{"compound": "Pd(111) with 1.0 Cl per nm² on its terrace", "system": "etch step *PdCl + *Cl → PdCl2(g) (the Pd is an adatom, and takes Cl from the terrace), 1.05 nm² cell", "method": "r2SCAN+rVV10", "remark": "r2SCAN+rVV10's magnetism here may be an artefact", "net Bader charge on the reacting Cl atom at the saddle point [e]": -0.44}